DFT results

Crystal & Space group & System & Functional & Electronic density of states near the Fermi level (within about 0.4 eV) [states/eV per atom] \\
\hline
Ta$_2$Mo$_5$ & R-3m, No. 166 & neutral v$_{\mathrm{Mo}}$ defect (next to 10 Mo and 4 Ta), 28-atom cell & DFT (LDA) & 0.626 \\
Ca2MgAu3Al4 & C222 & Ge substituting for Al (site 3 of 3), 1 in 12 & DFT-HSE06 & 0.420 \\
ZrPd$_{14}$Au & P4/mmm, No. 123 & neutral v$_{\mathrm{Pd}}$ defect (site 1 of 5), 32-atom cell & DFT-r2SCAN & 1.091 \\
In$_6$P$_2$As$_3$Sb & P3m1, No. 156 & neutral v$_{\mathrm{In}}$ defect (site 2 of 6), 36-atom cell & r2SCAN+SOC & 0.493 \\
Zr$_2$AlC & Cmcm, No. 63 & - & r2SCAN+D3(BJ)-ATM+SOC & 0.351 \\
Nb$_3$S$_4$ & P6$_3$/m, No. 176 & - & mBEEF & 0.427 \\
Sr2Pd4PSb3 & P-4m2 & - & OFR2 & 0.487 \\
ordered In$_{0.5}$Ga$_{0.5}$As$_{0.5}$Sb$_{0.5}$ & P4mm, No. 99 & Si$_{\mathrm{As}}$ defect, 1 in 8 & DFT-HSE06 & 0.311 \\
La$_2$RuNi$_3$Si$_4$ & P-4m2, No. 115 & - & DFT-PBEsol & 0.505 \\
ScNb$_2$Al & P4/mmm, No. 123 & Mg$_{\mathrm{Sc}}$ defect, 1 in 8 & DFT-PBEsol & 0.841 \\
Ir$_2$Pt & P-3m1, No. 164 & Ni$_{\mathrm{Pt}}$ defect, 1 in 9 & DFT-PBEsol & 1.167 \\
PtTiNb$_2$S$_8$ & P3m1, No. 156 & neutral S$_{\mathrm{i}}$ defect, 36-atom cell & r2SCAN+D3(BJ) & 0.360 \\